Computed values

Calculations on an F atom (bonded to Mo; F-Mo 1.82 Å; one of 2 alike) of intact adsorbed MoF6 on bare GaN (10-10) substrate (adsorbed at an areal density of 1.01/nm²) with r²SCAN ΔSCF on r²SCAN+rVV10 geometries (remark: not checked against measurements) yield an initial-state part of the F 1s shift (relative to F bonded to Mo in gaseous MoF6) of -1.12 eV.